DFT results

| Compound | Theory | Remark | Adatom adsorption energy at the lower step edge, referenced to the isolated atom (negative if bound) [eV] |
|---|---|---|---|
| individual Zn adatom at the Ru(0001) B-step with triangular microfacets | RPBE | the same calculation in r2SCAN+rVV10 missed its lab check on metal adatoms | -1.591 |
| individual Mg adatom at the Al(111) B-step with triangular microfacets | RPBE | the same calculation in r2SCAN+rVV10 missed its lab check on metal adatoms | -1.251 |
| a single Bi adatom at an A step (with a square microfacet) of Ir(111) | RPBE | the same calculation in r2SCAN+rVV10 missed its lab check on metal adatoms | -4.526 |
| one Zn adatom at the A step of Re(0001), the step with a square microfacet | RPBE | the same calculation in r2SCAN+rVV10 missed its lab check on metal adatoms | -1.598 |